DFT results

| Compound | Method | Remark | Nearest-neighbor Sn–S distance in charge state +1 [Å] | Bader charge of the Sn atom in charge state +1 [e] | Nearest-neighbor H–S distance in charge state +1 [Å] | Vertical height of H above the outermost atomic layer of the monolayer, charge state +1 [Å] | Bader charge of the H atom in charge state +1 [e] | μ$_{spin}$, net, at charge 0 [μ_B] |
|---|---|---|---|---|---|---|---|---|
| complex of Sn_Mo and a nearby H adatom in unsupported monolayer 2H-MoS$_{2}$ | DFT-HSE06 | such sites, shapes and spins missed their lab check | 2.43 | 1.52 | 1.35 | 1.18 | 0.05 | 1 |